Compound	Space group	Case	Theory	Remark	Surface energy [J m-2]
C14 Mg2Lu (10-10) surface	-	15.4 Å thin film	r2SCAN	-	1.00
Ni2Al5 (001) surface	No. 15	9.9 Å thin film	HSE03	doubtful: it includes the strain energy of another functional's geometry	1.67
TaNbC2 (101) surface	No. 141	4.0 Å thin film	PBEsol	-	2.63
Rh3Al4 (0001) surface	No. 166	20.2 Å thin film	MACE-MPA-0 (machine-learned potential)	-	1.40
La6PtZn5 (010) surface	No. 65	7.8 Å thin film	r2SCAN	-	0.90
BaAuSn	P63/mmc	(11-20) surface, 4.7 Å film	MACE-MPA-0 (machine-learned potential)	-	0.54
Mg3Ir2CuIn3 (10-10) surface	No. 189	19.8 Å thin film	PBEsol	-	1.39
W4Ni9 (10-11) surface	No. 166	3.9 Å thin film	r2SCAN	-	2.74